Simulation summary

amorphous In-Ga-Zn oxide (In:Ga:Zn = 1:1:4), O atom (neighbours Ga at 1.81 Å (which has 3 O), Zn at 2.02 Å (5 O), In at 2.14 Å (5 O); 2.98 Å from the defect) at an O vacancy (charge +1; the missing O was bonded to 2 Ga and 1 Zn; nearest metals Ga at 1.6 Å, Zn at 1.8 Å, Ga at 2.0 Å, Ga at 3.3 Å and Ga at 3.4 Å)
functional: LAK on r2SCAN geometries
remark: not checked against measurements; a learned potential made the glass; it may ionize in a larger cell; this form is never the stable one in HSE06
contact hyperfine parameter for O-17: -36.2 MHz
smallest-magnitude ¹⁷O A-tensor principal component: -24.6 MHz
¹⁷O hyperfine principal value (intermediate in magnitude): -24.8 MHz
largest-magnitude principal value of the ¹⁷O hyperfine tensor: -59.3 MHz

amorphous In-Ga-Zn-O (In:Ga:Zn = 2:1:1), O atom (neighbours Zn at 1.97 Å (which has 4 O), In at 2.15 Å (4 O), In at 2.16 Å (5 O), In at 2.44 Å (6 O); 2.57 Å from the defect) at interstitial H (charge 0; as H on metal; nearest metals Zn at 1.8 Å, Zn at 1.9 Å, In at 2.0 Å, Zn at 2.4 Å and Ga at 3.2 Å)
functional: LAK on r2SCAN geometries
remark: a learned potential made the glass; this form is never the stable one in HSE06
contact hyperfine parameter for O-17: -25.8 MHz
smallest-magnitude ¹⁷O A-tensor principal component: -11.4 MHz
¹⁷O hyperfine principal value (intermediate in magnitude): -11.5 MHz
largest-magnitude principal value of the ¹⁷O hyperfine tensor: -54.6 MHz

non-crystalline Ga₂O₃, O atom (neighbours Ga at 1.83 Å (which has 3 O), Ga at 1.88 Å (5 O), Ga at 1.98 Å (5 O); 2.91 Å from the defect) at an O vacancy (charge +1; the missing O was bonded to 3 Ga; nearest metals Ga at 1.9 Å, Ga at 2.2 Å, Ga at 2.6 Å, Ga at 2.7 Å and Ga at 2.9 Å)
functional: LAK on r2SCAN geometries
remark: not checked against measurements; a learned potential made the glass; this form is never the stable one in HSE06
contact hyperfine parameter for O-17: -41.0 MHz
smallest-magnitude ¹⁷O A-tensor principal component: -28.3 MHz
¹⁷O hyperfine principal value (intermediate in magnitude): -29.0 MHz
largest-magnitude principal value of the ¹⁷O hyperfine tensor: -65.7 MHz

amorphous In-Ga-Zn-O (In:Ga:Zn = 1:3:6), O atom (neighbours Ga at 1.82 Å (which has 3 O), Zn at 1.97 Å (5 O), In at 2.04 Å (5 O); 3.41 Å from the defect) at an O vacancy holding one H (charge 0; as H on metal; the missing O was bonded to 1 In, 2 Ga and 1 Zn; nearest metals Ga at 1.7 Å, Ga at 1.9 Å, Zn at 1.9 Å, In at 2.6 Å and Ga at 3.2 Å)
functional: HSE06 on r2SCAN geometries
remark: not checked against measurements; a learned potential made the glass; this form is never the stable one in HSE06
contact hyperfine parameter for O-17: -25.3 MHz
smallest-magnitude ¹⁷O A-tensor principal component: -13.5 MHz
¹⁷O hyperfine principal value (intermediate in magnitude): -14.2 MHz
largest-magnitude principal value of the ¹⁷O hyperfine tensor: -48.4 MHz

a-Ga-Zn-O (cation ratio Ga:Zn = 1:1), O atom (neighbours Ga at 1.84 Å (which has 4 O), Ga at 1.87 Å (4 O), Zn at 1.98 Å (3 O); 3.26 Å from the defect) at an O vacancy (charge +1; the missing O was bonded to 1 Ga and 2 Zn; nearest metals Zn at 1.6 Å, Zn at 2.0 Å, Ga at 2.8 Å, Ga at 3.2 Å and Ga at 3.4 Å)
functional: HSE06 on r2SCAN geometries
remark: not checked against measurements; a learned potential made the glass; this form is never the stable one in HSE06
contact hyperfine parameter for O-17: -42.6 MHz
smallest-magnitude ¹⁷O A-tensor principal component: -34.9 MHz
¹⁷O hyperfine principal value (intermediate in magnitude): -35.2 MHz
largest-magnitude principal value of the ¹⁷O hyperfine tensor: -57.7 MHz

a-InGaZnO₄ at a low density of 5.24 g/cm³, O atom (neighbours Ga at 1.84 Å (which has 3 O), Zn at 1.89 Å (4 O), Ga at 1.91 Å (4 O); 2.87 Å from the defect) at an O vacancy (charge +1; the missing O was bonded to 2 Ga and 1 Zn; nearest metals Ga at 1.6 Å, Ga at 1.8 Å, Zn at 2.0 Å, Zn at 3.1 Å and Ga at 3.7 Å)
functional: LAK on r2SCAN geometries
remark: not checked against measurements; a learned potential made the glass; this form is never the stable one in HSE06
contact hyperfine parameter for O-17: -56.3 MHz
smallest-magnitude ¹⁷O A-tensor principal component: -44.8 MHz
¹⁷O hyperfine principal value (intermediate in magnitude): -45.4 MHz
largest-magnitude principal value of the ¹⁷O hyperfine tensor: -78.6 MHz

a-In-Ga-O (cation ratio In:Ga = 1:5), O atom (neighbours Ga at 1.89 Å (which has 3 O), Ga at 1.92 Å (4 O), In at 2.24 Å (6 O); 2.03 Å from the defect) at an O vacancy holding one H (charge 0; as H on metal; the missing O was bonded to 3 Ga; nearest metals Ga at 1.6 Å, Ga at 1.9 Å, Ga at 2.3 Å, Ga at 3.4 Å and Ga at 3.6 Å)
functional: r²SCAN
remark: not checked against measurements; a learned potential made the glass; this form is never the stable one in HSE06
contact hyperfine parameter for O-17: -59.3 MHz
smallest-magnitude ¹⁷O A-tensor principal component: -45.6 MHz
¹⁷O hyperfine principal value (intermediate in magnitude): -45.8 MHz
largest-magnitude principal value of the ¹⁷O hyperfine tensor: -86.5 MHz

amorphous In-Ga-Zn-O (In:Ga:Zn = 2:1:2), O atom (neighbours Zn at 1.97 Å (which has 4 O), Ga at 2.02 Å (5 O), In at 2.13 Å (5 O), In at 2.17 Å (4 O); 3.69 Å from the defect) at an O vacancy (charge +1; the missing O was bonded to 2 In and 2 Zn; nearest metals In at 2.3 Å, In at 2.3 Å, Zn at 2.7 Å, Zn at 3.1 Å and In at 3.7 Å)
functional: r²SCAN
remark: not checked against measurements; a learned potential made the glass; it may ionize in a larger cell; this form is never the stable one in HSE06
contact hyperfine parameter for O-17: -47.4 MHz
smallest-magnitude ¹⁷O A-tensor principal component: -42.0 MHz
¹⁷O hyperfine principal value (intermediate in magnitude): -42.2 MHz
largest-magnitude principal value of the ¹⁷O hyperfine tensor: -57.9 MHz

a-Ga-Zn-O (cation ratio Ga:Zn = 1:2), O atom (neighbours Ga at 1.84 Å (which has 4 O), Zn at 1.94 Å (4 O), Zn at 2.04 Å (4 O); 2.88 Å from the defect) at an O vacancy (charge +1; the missing O was bonded to 1 Ga and 2 Zn; nearest metals Ga at 1.7 Å, Zn at 2.0 Å, Zn at 2.3 Å, Ga at 3.2 Å and Ga at 3.5 Å)
functional: LAK on r2SCAN geometries
remark: not checked against measurements; a learned potential made the glass; this form is never the stable one in HSE06
contact hyperfine parameter for O-17: -68.8 MHz
smallest-magnitude ¹⁷O A-tensor principal component: -59.7 MHz
¹⁷O hyperfine principal value (intermediate in magnitude): -60.0 MHz
largest-magnitude principal value of the ¹⁷O hyperfine tensor: -86.7 MHz

amorphous Ga-Zn oxide (Ga:Zn = 5:1), O atom (neighbours Ga at 1.84 Å (which has 4 O), Ga at 1.89 Å (3 O), Ga at 1.94 Å (5 O); 2.78 Å from the defect) at an O vacancy (charge +1; the missing O was bonded to 3 Ga; nearest metals Ga at 1.6 Å, Ga at 2.3 Å, Ga at 2.5 Å, Ga at 2.9 Å and Ga at 3.3 Å)
functional: LAK on r2SCAN geometries
remark: not checked against measurements; a learned potential made the glass; it may ionize in a larger cell; this form is never the stable one in HSE06
contact hyperfine parameter for O-17: -71.0 MHz
smallest-magnitude ¹⁷O A-tensor principal component: -64.9 MHz
¹⁷O hyperfine principal value (intermediate in magnitude): -65.0 MHz
largest-magnitude principal value of the ¹⁷O hyperfine tensor: -83.1 MHz

a-In-Ga-O (cation ratio In:Ga = 1:1), O atom (neighbours Ga at 1.87 Å (which has 4 O), In at 2.10 Å (6 O), In at 2.11 Å (6 O); H at 2.11 Å; 2.11 Å from the defect) at interstitial H (charge 0; as H on metal; nearest metals Ga at 1.9 Å, Ga at 2.5 Å, In at 2.7 Å, Ga at 2.7 Å and In at 2.7 Å)
functional: r²SCAN
remark: a learned potential made the glass; this form is never the stable one in HSE06
contact hyperfine parameter for O-17: -39.0 MHz
smallest-magnitude ¹⁷O A-tensor principal component: -9.0 MHz
¹⁷O hyperfine principal value (intermediate in magnitude): -10.0 MHz
largest-magnitude principal value of the ¹⁷O hyperfine tensor: -97.0 MHz

a-In-Ga-O (cation ratio In:Ga = 1:2), O atom (neighbours Ga at 1.98 Å (which has 5 O), In at 2.19 Å (5 O), Ga at 2.20 Å (6 O), In at 2.32 Å (4 O); 2.22 Å from the defect) at an O vacancy (charge +1; the missing O was bonded to 2 In and 1 Ga; nearest metals Ga at 1.9 Å, In at 2.1 Å, In at 2.4 Å, Ga at 3.0 Å and Ga at 3.4 Å)
functional: HSE06 on r2SCAN geometries
remark: not checked against measurements; a learned potential made the glass; this form is never the stable one in HSE06
contact hyperfine parameter for O-17: -49.1 MHz
smallest-magnitude ¹⁷O A-tensor principal component: -37.9 MHz
¹⁷O hyperfine principal value (intermediate in magnitude): -38.5 MHz
largest-magnitude principal value of the ¹⁷O hyperfine tensor: -71.0 MHz

amorphous In-Ga-Zn-O (In:Ga:Zn = 1:2:1), O atom (neighbours Ga at 1.81 Å (which has 3 O), Ga at 1.84 Å (4 O); 2.44 Å from the defect) at interstitial H (charge 0; as H on metal; nearest metals Ga at 1.7 Å, Ga at 2.7 Å, In at 2.9 Å, Ga at 3.0 Å and Ga at 3.1 Å)
functional: r²SCAN
remark: a learned potential made the glass; this form is never the stable one in HSE06
contact hyperfine parameter for O-17: -16.0 MHz
smallest-magnitude ¹⁷O A-tensor principal component: 25.0 MHz
¹⁷O hyperfine principal value (intermediate in magnitude): 26.0 MHz
largest-magnitude principal value of the ¹⁷O hyperfine tensor: -99.0 MHz

a-Ga-Zn-O (cation ratio Ga:Zn = 2:1), O atom (neighbours Zn at 1.87 Å (which has 5 O), Zn at 1.89 Å (4 O), Zn at 1.93 Å (4 O); 2.31 Å from the defect) at interstitial H (charge 0; as H on metal; nearest metals Zn at 1.8 Å, Zn at 1.9 Å, Zn at 2.8 Å, Zn at 3.1 Å and Ga at 3.3 Å)
functional: LAK on r2SCAN geometries
remark: a learned potential made the glass; this form is never the stable one in HSE06
contact hyperfine parameter for O-17: -69.0 MHz
smallest-magnitude ¹⁷O A-tensor principal component: -33.0 MHz
¹⁷O hyperfine principal value (intermediate in magnitude): -34.0 MHz
largest-magnitude principal value of the ¹⁷O hyperfine tensor: -139 MHz